Computed values

harmonic transition-state theory on RPBE//rev-vdW-DF2 gives HCOOH* + Cl* -> HCOO* + HCl* on Rh (211) (remark: freeing the products takes more than this barrier; a reactant or product has no intact minimum) a log10 of the forward rate constant in site⁻¹ s⁻¹ at 200 °C and unit coverages of 2.9, a log10 of the forward rate constant in site⁻¹ s⁻¹ at 300 °C and unit coverages of 4.6 and a log10 of the forward rate constant in site⁻¹ s⁻¹ at 400 °C and unit coverages of 5.8. hybrid DFT (HSE06) predicts that the vacancy paired with a H interstitial in silicon (charge -1, spin 1, about C3v symmetry, nucleus: Si with 4 Si at 2.36 to 2.37 Å, 3.98 Å from the atom with the most spin, mean of 6 alike) (remark: the ground state is unsure; the isotropic part lacks core polarization) has an eigenvalue of A(²⁹Si) closest to zero of -10.6 MHz, an intermediate-magnitude principal value of the ²⁹Si hyperfine tensor of -11.0 MHz and a ²⁹Si principal hyperfine coupling constant of largest magnitude of -16.8 MHz.